Computed values

* TaRu3B (No. 221), neutral B-site vacancy, 35-atom cell: r2SCAN+rVV10 DOS within ~0.4 eV of EF 0.352 states/eV per atom
* ScRh4Ga3 (No. 47), neutral Rh-on-Ga antisite (next to 4 Ga, 8 Rh and 2 Sc), 32-atom cell: r²SCAN DOS within ~0.4 eV of EF 0.379 states/eV per atom
* Mg2Mo3O8 (P63mc), Si substituting for Mg (4-fold site), 1 in 4: PBEsol (remark: doubtful: this method may have relaxed the cell to another structure than the given one) DOS within ~0.4 eV of EF 0.179 states/eV per atom
* TiCo2Ni3Al4 (No. 99), Al-site Zn (site 2 of 4), 12.5% Zn: HSE06 DOS within ~0.4 eV of EF 0.248 states/eV per atom, electron spin polarization in an energy window around EF 29.48 %, M_tot per cell 5.514 μB, largest local spin magnetic moment μ_spin 1.299 μB
* HfRhGe (No. 157), Ge-site Ga (next to 3 Hf and 6 Rh), 1 in 9: r²SCAN DOS within ~0.4 eV of EF 0.534 states/eV per atom
* Ag6Zn6Sn (No. 12), neutral Sn-on-Zn antisite (site 2 of 2), 26-atom cell: HSE06 DOS within ~0.4 eV of EF 0.207 states/eV per atom
* CaNi4Sb2 (No. 136), neutral Ni-site vacancy, 28-atom cell: PBEsol DOS within ~0.4 eV of EF 0.873 states/eV per atom
* Mo2Ga2C (No. 194): r2SCAN+D3(BJ) DOS within ~0.4 eV of EF 0.390 states/eV per atom
* gamma-MoC, Mo-site Sn, 1 in 18: PBEsol DOS within ~0.4 eV of EF 0.294 states/eV per atom
* Sc2AgZn (No. 123), Sc-site Ti, 1 in 16: PBEsol DOS within ~0.4 eV of EF 0.895 states/eV per atom, electron spin polarization in an energy window around EF 3.02 %, M_tot per cell 1.209 μB, largest local spin magnetic moment μ_spin 0.832 μB
* Co3ZnC (No. 166), Zn-site Mg, 1 in 7: r²SCAN (remark: doubtful: the cells may be in different spin or electronic states, so their differences needn't come from the stated change) DOS within ~0.4 eV of EF 0.662 states/eV per atom, electron spin polarization in an energy window around EF -44.39 %, M_tot per cell 25.55 μB, largest local spin magnetic moment μ_spin 1.484 μB
* MgTaRuCo (No. 216), Co-site Rh, 1 in 8: r²SCAN DOS within ~0.4 eV of EF 0.235 states/eV per atom